Computed values

CoNiGeSi(001) slab (P21), 9.1 Å slab by PBEsol => surface energy 1.27 J/m²
Hf5CN4 (I4/m) by vdW-DF-cx => density of states N(E) averaged over approximately EF ± 0.2 eV 0.267 states/eV per atom
MgAl2(100) slab (Cmcm), 4.2 Å slab by PBE => nearest-neighbor distance averaged over all atoms 2.879 Å, film thickness t from the outermost nuclear positions 3.033 Å, minimum interatomic distance 2.850 Å
rutile TiO2 (P42/mnm), (100) surface, 9.2 Å film by PBEsol => surface energy 0.81 J/m²; vs experimental value: TiO2 (rutile, P42/mnm): mean surface energy = 2.2 J/m² (anhydrous surface)
In3Ga3S2Se4 (Cm), sheet, 1 layer thick by PBE+D3(BJ) (remark: doubtful) => ionisation energy 6.02 eV
ZrTiO4 (I-4m2), (100) surface, 7.8 Å film by PBEsol => nearest-neighbor distance averaged over all atoms 1.902 Å, film thickness t from the outermost nuclear positions 6.621 Å, minimum interatomic distance 1.761 Å
BaGa2As2(010) slab (P21/c), 19.7 Å slab by PBE+D4 => calculated band-gap energy 0.87 eV
CsRb3H4 (Pm-3m) by PBEsol => mass per unit volume 2.976 g/cm^3, nearest-neighbor distance averaged over all atoms 3.016 Å, length of lattice vector a 6.032 Å, mean interatomic distance between rubidium and its 6 nearest neighbouring atoms 3.016 Å, mean interatomic distance between cesium and its 6 nearest neighbouring atoms 3.016 Å
CaPb3I8 (P-3m1) by PBEsol+D3(BJ) => average electron effective mass 0.34 m_0
Ga2AlB2P5(11-20) slab (R3m), 7.2 Å slab by r2SCAN => ionisation energy 5.54 eV
W3VS8 (Pmm2), neutral S vacancy (site 4 of 4), 24-atom cell by PBE+D3(BJ) (remark: doubtful) => density of states N(E) averaged over approximately EF ± 0.4 eV 0.273 states/eV per atom
InAlPSb (P3m1) by r2SCAN => length of lattice vector a 4.262 Å, lattice parameter c 6.994 Å